rev-vdW-DF2 predicts that the reaction AlH(CH3)2* → Al(CH3)2* + H* on Al/Sc-terminated Al3Sc(111) precovered with 8.6 Cl per nm² (1.16 nm² cell) (remark: the saddle has no imaginary mode on a rigid slab; the layer rearranges into a higher form than its reference, and a lower one may exist) has an Al-H bond length in the transition state (breaking bond) of 2.26 angstrom, a net QTAIM charge on the adsorbate in the transition state of 0.01 e and a ΔZPE‡ (forward) of -0.03 eV.
rev-vdW-DF2 gives the reaction AlH(dmap)* → Al(dmap)* + H* on Al/Cu-terminated η2-CuAl(001) (axes b < c < a) (dmap: 1-dimethylamino-2-propoxide) an Al-H bond length in the transition state (breaking bond) of 2.62 angstrom, an imaginary frequency of the transition state (magnitude, rigid slab) of 378 1/cm and a ΔZPE‡ (forward) of -0.06 eV.
rev-vdW-DF2 gives the reaction AlH* → Al* + H* on Al-terminated D023-ZrAl3(110) an Al-H bond length in the transition state (breaking bond) of 2.44 angstrom, an imaginary frequency of the transition state (magnitude, rigid slab) of 234 1/cm, a net QTAIM charge on the adsorbate in the transition state of -0.59 e and a ΔZPE‡ (forward) of -0.03 eV.